## CH3OH* dissociation to CH3O* + H* on the Ti5Si3(0001) surface exposing both Si and Ti
RPBE//rev-vdW-DF2 results
remark: not checked against measurements; the program warned about an electronic state
reaction energy for separately adsorbed reactants and products: -2.48 eV